DFT results

Task: estimate the r2SCAN result for KLi2AuO2 (Pnnm).
Answer: electronic contribution to the dielectric constant from r2SCAN 3.97

Task: estimate the r2SCAN result for K2TlVS4 (I-42m).
Answer: electronic contribution to the dielectric constant from r2SCAN 5.01

Q: What does r2SCAN give for NaH2BCO5 (P-1)?
A: The electronic contribution to the dielectric constant from r2SCAN is 2.38.

Task: estimate the r2SCAN result for Ba3Bi2TeO9 (C2).
Answer: electronic contribution to the dielectric constant from r2SCAN 5.02

Task: estimate the r2SCAN result for Ga2Al4O9 (C2/m).
Answer: electronic contribution to the dielectric constant from r2SCAN 3.21

Q: What does r2SCAN give for Y2NbReN6 (R3)?
A: The electronic contribution to the dielectric constant from r2SCAN is 11.46.

Task: estimate the r2SCAN result for Rb(ClO4)Ne (F-43m).
Answer: electronic contribution to the dielectric constant from r2SCAN 2.11

Q: What does r2SCAN give for TlSnSbSe3 (P6_3)?
A: The electronic contribution to the dielectric constant from r2SCAN is 11.66.

Q: What does r2SCAN give for CaMg7Te16O40 (P222)?
A: The electronic contribution to the dielectric constant from r2SCAN is 3.84.

Task: estimate the r2SCAN result for AgCu3TiS4 (P-43m).
Answer: electronic contribution to the dielectric constant from r2SCAN 7.55

Task: estimate the r2SCAN result for ordered Mg0.25Zn0.75Te (I-42m).
Answer: electronic contribution to the dielectric constant from r2SCAN 7.00

Task: estimate the r2SCAN result for Tl4TeO5 (P-1).
Answer: electronic contribution to the dielectric constant from r2SCAN 6.77

Q: What does r2SCAN give for Cs2AlH3 (P6_3mc)?
A: The electronic contribution to the dielectric constant from r2SCAN is 4.33.

Task: estimate the r2SCAN result for CsRbLu2O4 (Pnma).
Answer: electronic contribution to the dielectric constant from r2SCAN 3.75

Q: What does r2SCAN give for 4H-InP (P63mc)?
A: The electronic contribution to the dielectric constant from r2SCAN is 9.53.
When InP (zincblende, F-43m) is measured, the electronic permittivity is 9.61 (from oscillator fit, infrared reflectance).

Task: estimate the r2SCAN result for LiBSe2 (I-42d).
Answer: electronic contribution to the dielectric constant from r2SCAN 5.77

Task: estimate the r2SCAN result for Rb2LiInF6 (Fm-3m).
Answer: electronic contribution to the dielectric constant from r2SCAN 2.17

Q: What does r2SCAN give for antifluorite K2S?
A: The electronic contribution to the dielectric constant from r2SCAN is 2.92.

Q: What does r2SCAN give for KAlSi3O8 (Cm)?
A: The electronic contribution to the dielectric constant from r2SCAN is 2.31.

Q: What does r2SCAN give for ilmenite-type CaSnO3?
A: The electronic contribution to the dielectric constant from r2SCAN is 3.58.

Task: estimate the r2SCAN result for Cs2NiO4 (Pnma).
Answer: electronic contribution to the dielectric constant from r2SCAN 3.66

Task: estimate the r2SCAN result for Li3ZnAlS4 (P2_1).
Answer: electronic contribution to the dielectric constant from r2SCAN 4.15

Q: What does r2SCAN give for Li2TaSbO6 (R3)?
A: The electronic contribution to the dielectric constant from r2SCAN is 4.22.

Task: estimate the r2SCAN result for Pb2IF3 (Cmcm).
Answer: electronic contribution to the dielectric constant from r2SCAN 3.98

Task: estimate the r2SCAN result for PbLa2Se4 (I-42d).
Answer: electronic contribution to the dielectric constant from r2SCAN 10.02

Task: estimate the r2SCAN result for Cs2HfCl6 (Fm-3m).
Answer: electronic contribution to the dielectric constant from r2SCAN 2.88

Task: estimate the r2SCAN result for BaAgAs (P63/mmc).
Answer: electronic contribution to the dielectric constant from r2SCAN 12.98

Task: estimate the r2SCAN result for ordered Hf0.75Ti0.25O2 (I-42m).
Answer: electronic contribution to the dielectric constant from r2SCAN 4.99

Task: estimate the r2SCAN result for HgBrCl (Pnma).
Answer: electronic contribution to the dielectric constant from r2SCAN 3.96

Q: What does r2SCAN give for KNaCl2 (I41/amd)?
A: The electronic contribution to the dielectric constant from r2SCAN is 2.34.

Q: What does r2SCAN give for MgGaSe2Br (P6_3mc)?
A: The electronic contribution to the dielectric constant from r2SCAN is 5.03.

Task: estimate the r2SCAN result for tetragonal CsN3.
Answer: electronic contribution to the dielectric constant from r2SCAN 2.61